Computed values

Calculations on AuAgCs₂O₂ (space group Imm2) with DFT (r2SCAN) yield a mass per unit volume of 6.16 g/cm3 and a cohesive energy Ec of 3.14 eV per atom.
With DFT (r2SCAN), we obtain for BaAl₂O₇B₂ (space group R32) a mass per unit volume of 3.02 g/cm3, an energy relative to the most stable decomposition products of 16 meV atom⁻¹ and a cohesive energy Ec of 6.52 eV per atom.